At the HSE06 on r2SCAN geometries level, an O atom (neighbours In at 2.11 Å (which has 6 O), In at 2.15 Å (5 O), In at 2.19 Å (6 O), Zn at 2.20 Å (5 O); 3.28 Å from the defect) at an O vacancy (charge +1; the missing O was bonded to 2 In and 2 Ga; nearest metals In at 2.1 Å, Ga at 2.3 Å, In at 2.3 Å, Ga at 2.4 Å and In at 3.0 Å) in non-crystalline In–Ga–Zn oxide with [In]:[Ga]:[Zn] = 3:2:1 (remark: not checked against measurements; a learned potential made the glass; it may ionize in a larger cell; this form is never the stable one in HSE06) shows an isotropic ¹⁷O hyperfine coupling of -79.2 MHz, a principal ¹⁷O hyperfine value (smallest in size) of -71.7 MHz, a principal ¹⁷O hyperfine value (middle in size) of -72.1 MHz and a principal ¹⁷O hyperfine value (largest in size) of -93.8 MHz. According to LAK on r2SCAN geometries, an O atom (neighbours Ga at 1.85 Å (which has 4 O), Zn at 1.89 Å (4 O), Zn at 1.93 Å (3 O); 3.22 Å from the defect) at an O vacancy holding one H (charge 0; as H on metal; the missing O was bonded to 1 Ga and 3 Zn; nearest metals Ga at 1.8 Å, Zn at 2.1 Å, Zn at 2.2 Å, Zn at 3.0 Å and Ga at 3.3 Å) in Ga-Zn-O in the amorphous phase (Ga:Zn at. ratio 1:2) (remark: not checked against measurements; a learned potential made the glass; this form is never the stable one in HSE06) has an isotropic ¹⁷O hyperfine coupling of -57.9 MHz, a principal ¹⁷O hyperfine value (smallest in size) of -48.7 MHz, a principal ¹⁷O hyperfine value (middle in size) of -48.7 MHz and a principal ¹⁷O hyperfine value (largest in size) of -76.4 MHz.